{"compound": "Ni3TiO5", "space_group": "P3", "method": "r2SCAN+U", "ρ [g/cm^3]": 5.70, "energy relative to competing phases [meV atom⁻¹]": 72}